DFT results

Q: What does r2SCAN meta-GGA give for a near-interface Ga dangling bond with three N back-bonds at SiO2 on both polar faces of GaN (0.7 Å into the GaN from interface 1, the Ga face, (0001), of GaN against SiO2, total charge 0, reaction: among the atoms of Ga-H + HF, a step that breaks Ga-O and F-H and forms Ga-F and H-H) (remark: one path at one site in one model; the H2 is bound to the site; an end point may not be fully relaxed; not checked against measurements)?
A: The initial-state energy relative to the isolated neutral passivated site and gas-phase HF is -0.22 eV.